Q: What does r²SCANh give for bismuth pyrotitanate (space group Cc)?
A: The enthalpy of formation is -2.4 eV per atom.

Q: What does r²SCAN+rVV10 give for Sm3Ni6Sb5 (space group P21/m)?
A: The enthalpy of formation is -0.7 eV per atom.

Q: What does DFT (r2SCAN) give for Zr2Co6B (space group Fm-3m)?
A: The enthalpy of formation is -0.2 eV per atom.

Q: What does r²SCAN+rVV10 give for NOF3 (space group Pa-3)?
A: The enthalpy of formation is -0.6 eV per atom.